Calculated properties

ZnCo2Ge (space group Fm-3m) by DFT-PBE (remark: doubtful) -> density of states within about 0.2 eV of the Fermi level 0.645 states/eV per atom